Computed values

According to HSE06, a Si₂Ge≡Ge• centre near the SiO2/relaxed Si0.5Ge0.5(001) interface (0.5 Å into the Si0.5Ge0.5 from interface 2, total charge +1, reaction: Ge-H → bare Ge + H in a nearby bond) (remark: one path at one site in one model; the products have a lower arrangement; this method missed its lab check) has an energy of the final state relative to the neutral passivated site alone and a hole at the valence-band edge of Si0.5Ge0.5 of 1.94 eV.